Computed values

crystal  space group  system  functional  remark  result
AlN  P63mc  wurtzite-type, uniaxial tension along [0001] superimposed on a constant 8 GPa hydrostatic pressure, other stresses relaxed, stress and strain excluding the hydrostatic preload  RPBE  -  true tensile stress (at 1% tensile strain) 3.24 GPa; true tensile stress (at 2.5% tensile strain) 8.34 GPa; true tensile stress (at 5% tensile strain) 17.1 GPa; true tensile stress (at 7.5% tensile strain) 25.6 GPa; true tensile stress (at 10% tensile strain) 33.4 GPa; true tensile stress (at 12.5% tensile strain) 39.8 GPa
reaction Mo((CH3)3CN)2(N(CH3)2)2* → Mo(CH3C(CH2)(CH3)N)((CH3)3CN)(N(CH3)2)2* + H* on Mo(110) precovered with 9.1 NH per nm²  -  slab cell with a surface area of 1.75 nm²  harmonic transition-state theory on r²SCAN+rVV10//rev-vdW-DF2  the same calculation in rev-vdW-DF2 missed its lab check on clean surfaces' barriers; the layer rearranges into a higher form than its reference, and a lower one may exist; getting through the layer probably has a higher barrier; may be too fast, as any rise to the separated fragments isn't counted  log10 of the reaction probability per collision from the gas (300 °C, if the layer doesn't block it) -1.2
a-SiO2 with a surface OH coverage of 4.1 per nm²  -  MoF6 adsorbed on a full inhibitor layer of bis(dimethylamino)dimethylsilane (bound by SiMe2(NMe2)2 + H* → SiC4H12N* + C2H7N; 2.1 per nm²), less one molecule per cell,, lateral cell area 1.45 nm², under 10 Pa of gas  transition-state theory on HSE06-D3(BJ)//r²SCAN+rVV10  not checked against measurements; its electronic state is in doubt; one patch of a glass that a learned potential made; the reference layer relaxed to a lower form; the slab has a lower form; with estimated vibrations  log10 of the equilibrium fractional coverage by the intact molecule, ignoring reactions (400 °C) -9.3
wurtzite Al0.67Sc0.33N in which Mg replaces 12.5% of the cations and 4.17% of the N sites are left vacant for charge compensation  -  no applied stress, one SQS realization with cell contents Al26Sc16Mg6N46, uniformly poled (one domain)  GGA-PBEsol  the same calculation in r2SCAN+rVV10 missed its lab check  piezoelectric constant d33 60.2 pm/V; piezoelectric constant d31 -20.2 pm/V; piezoelectric constant d15 -2.6 pm/V; piezoelectric constant d33,f of a clamped film (along c) 23.85 pm/V
disordered RuO2 adlayer on Ru(0001) with surface OH coverage of 3.8 per nm² (model of native RuOx on Ru)  -  reaction [C2H3O2]* + MoCl5 → Cl* + [C2H3O2]MoCl4* at a full inhibitor layer of acetic acid (bound by AcOH + OH* → C2H3O2* + H2O; 3.8 per nm²), less one molecule per cell,, lateral cell area 1.57 nm², under 10 Pa of gas  transition-state theory on rev-vdW-DF2//r²SCAN+rVV10  not checked against measurements; its electronic state is in doubt; one patch of a glass that a learned potential made; other bonds change too; the product can fall back, so it assumes a further step that takes 1 s; the reference layer relaxed to a lower form; with estimated vibrations  log10 of the net rate per site in s⁻¹, ignoring competing reactions (250 °C) 3.4; log10 of the net rate per site in s⁻¹, ignoring competing reactions (400 °C) -0.6; log10 of the net rate per site in s⁻¹, ignoring competing reactions (550 °C) -3.1
m-O2Zr  -  point defect Fe_Zr, charge -1, spin 5/2, about C1 symmetry, nucleus: O with 3 Zr at 2.12 to 2.20 Å and 1 Fe at 2.34 Å, 2.34 Å from the atom with the most spin  HSE  -  principal ¹⁷O hyperfine value (smallest in size) -4.35 MHz; principal ¹⁷O hyperfine value (middle in size) -4.45 MHz; principal ¹⁷O hyperfine value (largest in size) -9.65 MHz; core-polarization part of the isotropic ¹⁷O hyperfine coupling 1.04 MHz
W at the Ru(0001)/N-terminated WC-type TaN(0001) coincidence interface  -  1 solute per 1.01 nm², 16:13 surface unit cell match, twist angle 13.9°, TaN strain 2.2% and 2.2%  r²SCAN  this method missed its lab check; an idealized interface, with no sites tried inside the TaN; may not be fully relaxed; the fracture surfaces are metastable  Rice-Wang change in the work of separation per solute atom (negative if embrittling) (solute on the Ru fracture surface) 0.27 eV; change in the work of separation per area (solute on the Ru fracture surface) 0.04 J/m²
Pd2Si  P-62m  (0001) surface, outer planes as cut: Pd3Si/Pd3Si2/Pd3Si/Pd3Si2 at depths of 0.0/1.7/3.5/5.2 Å  rev-vdW-DF2  not checked against measurements  surface energy (at mid-range chemical potentials) 1.82 J/m²; surface energy (Si-poor limit) 1.75 J/m²; surface energy (Si-rich limit) 1.89 J/m²